Calculated properties

With HSE06, we obtain for CaSiO₃ (calcium metasilicate) (#15) a calculated electronic band gap of 6.59 eV. With HSE06, we obtain for SrCu₄P₂ (#136) a calculated electronic band gap of 0.00 eV. Calculations on TiRuF₆ (#148) with r2SCAN+U yield a calculated electronic band gap of 0.94 eV. With GW (G0W0@r2SCAN), we obtain for Pd(NO₃)₂ (palladium(II) nitrate) (#14) a calculated electronic band gap of 3.84 eV.